MoSSe (space group Cm), sheet, 3 layers; HSE06@PBE; theoretical direct gap E_g,dir 1.828 eV
Y2Sc3N5 (space group Immm), (010) surface, 9.3 Å film; PBEsol (remark: doubtful: the gap is so narrow that the bands may be crossed or inverted); theoretical direct gap E_g,dir 0.070 eV